Computed values

gaseous Ta(NtBu)(NH2), name: amido(tert-butylimido)tantalum by CCSD(T)//ωB97X-D3(BJ) (remark: not checked against measurements) → anion vertical detachment energy 1.26 eV
gaseous SiF3(OSiMe3), name: trifluoro(trimethylsiloxy)silane by CCSD(T)//ωB97X-D3(BJ) (remark: not checked against measurements; the ion is at best metastable) → anion vertical detachment energy 2.10 eV